Relaxed structures from a DFT study of the reaction Ni(tmeda)Cl2* → NiCl2* + tmeda* on Ni/Si-terminated NiSi(111) precovered with 5.2 Cl per nm²

They can include metastable forms and reference structures, such as a clean host or a free molecule. Learned potentials proposed many of the starting structures, and made any amorphous part.

A slab (Cl8Ni56Si64), relaxed in rev-vdW-DF2 with the first 68 atoms held:
128
Lattice="12.7812 0 0 -2.3901 12.0786 0 0 0 27.5" pbc="T T F"
Si 12.391 1.375 6
Si 5.402 4.395 6
Si 11.195 7.415 6
Si 4.207 10.434 6
Ni 7.761 0.351 6.214
Ni 0.773 3.371 6.214
Ni 6.566 6.391 6.214
Ni -0.422 9.41 6.214
Si 2.795 2.331 6.349
Si 8.588 5.351 6.349
Si 1.6 8.37 6.349
Si 7.393 11.39 6.349
Si 8.068 2.721 6.425
Si 1.08 5.741 6.425
Si 6.873 8.76 6.425
Si -0.115 11.78 6.425
Ni 10.09 1.681 6.56
Ni 3.102 4.701 6.56
Ni 8.895 7.721 6.56
Ni 1.907 10.74 6.56
Si 5.46 0.657 6.774
Si 11.253 3.677 6.774
Si 4.265 6.697 6.774
Si 10.058 9.716 6.774
Ni 4.741 2.824 7.511
Ni 10.534 5.844 7.511
Ni 3.546 8.863 7.511
Ni 9.339 11.883 7.511
Ni 1.213 1.257 7.78
Ni 7.007 4.277 7.78
Ni 0.018 7.296 7.78
Ni 5.811 10.316 7.78
Si 7.483 0.404 8.517
Si 0.494 3.424 8.517
Si 6.288 6.443 8.517
Si -0.701 9.463 8.517
Ni 8.646 2.4 8.731
Ni 1.658 5.42 8.731
Ni 7.451 8.439 8.731
Ni 0.463 11.459 8.731
Si 10.668 1.36 8.866
Si 3.16 1.75 8.942
Si 3.68 4.379 8.866
Si 8.953 4.77 8.942
Si 9.473 7.399 8.866
Si 1.965 7.789 8.942
Si 2.485 10.419 8.866
Si 7.758 10.809 8.942
Ni 5.182 0.71 9.077
Ni 10.975 3.73 9.077
Ni 3.987 6.749 9.077
Ni 9.78 9.769 9.077
Si 6.345 2.706 9.291
Si -0.643 5.725 9.291
Si 5.15 8.745 9.291
Si -1.838 11.765 9.291
Ni -0.167 1.853 10.028
Ni 5.627 4.873 10.028
Ni -1.362 7.892 10.028
Ni 4.432 10.912 10.028
Ni 9.087 0.286 10.296
Ni 2.099 3.305 10.296
Ni 7.892 6.325 10.296
Ni 0.903 9.345 10.296
Si 8.368 2.453 11.033
Si 1.38 5.472 11.033
Si 7.173 8.492 11.033
Si 0.185 11.512 11.033
Ni 3.747 1.438 11.188
Ni 2.542 7.48 11.205
Ni 9.532 4.463 11.267
Ni 8.345 10.522 11.269
Si 5.752 0.376 11.428
Si 11.036 0.809 11.396
Si 11.563 3.416 11.418
Si 4.548 6.404 11.411
Si 9.834 6.834 11.405
Si 10.374 9.462 11.405
Si 2.834 9.858 11.443
Ni 6.054 2.726 11.541
Si 4.042 3.799 11.476
Ni -0.898 5.771 11.578
Ni 4.857 8.779 11.561
Ni -2.088 11.822 11.592
Si 1.462 1.738 11.768
Si 7.222 4.745 11.802
Si 0.245 7.778 11.769
Si 6.042 10.774 11.757
Ni 6.489 6.939 12.537
Ni 7.62 0.89 12.73
Ni 9.953 2.322 12.843
Ni 0.629 3.94 12.785
Ni 2.943 5.364 12.845
Ni 8.768 8.37 12.83
Ni -0.569 9.985 12.768
Ni 1.76 11.413 12.854
Si 3.518 1.448 13.538
Ni 11.465 0.401 13.567
Ni 10.288 6.444 13.58
Si 2.253 7.45 13.557
Ni 3.336 9.504 13.631
Si 7.998 10.389 13.638
Ni 4.602 3.528 13.684
Si 9.207 4.354 13.651
Ni 1.085 1.612 13.917
Si 6.658 2.591 13.852
Ni -0.143 7.667 13.92
Ni 5.658 10.619 13.925
Ni 6.875 4.784 14.021
Si -0.616 5.366 14.011
Si 4.882 5.894 14.021
Si 5.23 8.366 13.952
Si -1.854 11.377 14.011
Si 3.652 11.768 14.12
Si 11.814 2.688 14.159
Si 8.134 6.625 14.212
Si 10.595 8.752 14.175
Si 9.312 0.534 14.257
Si 2.375 3.58 14.278
Si 1.152 9.632 14.282
Cl 1.267 0.257 15.858
Cl 0.062 6.297 15.885
Cl 5.718 0.353 16.097
Cl 11.595 3.018 16.233
Cl 9.1 0.719 16.312
Cl 2.403 3.83 16.343
Cl 10.231 8.938 16.255
Cl 1.073 9.788 16.351
